First-principles data

compound, space group, case, method, formation energy [eV]
B1 Be2 F2 O3 Rb1, "R32, No. 155", "neutral boron monovacancy (VB), 36-atom cell, from the pure elements", PBE, 11.38
cesium potassium oxide CsKO, "F4̄3m, No. 216", "neutral potassium antisite on the cesium site (KCs), 48-atom cell, from the pure elements", PET-OMat-S (machine-learned potential), -0.29